| Compound | Symmetry | Theory | Calculated electronic band gap [eV] |
|---|---|---|---|
| Gd2CrN2H2 | I4/mmm | HSE | 0.00 |
| RbHgZnF6 | C2/m | HSE | 0.20 |
| RbIrCdH6 | P312 | HSE | 3.86 |
| Rb3CdNp2O9 | P-3m1 | HSE | 2.60 |